Computed values

formula  symmetry  theory  net spin moment [μ_B/atom]
Na$_3$PtIn$_3$O$_8$  R$\bar{3}$m, #166  r2SCAN  0.00
ZrPd$_5$Ge  P4/mmm, #123  r2SCAN  0.00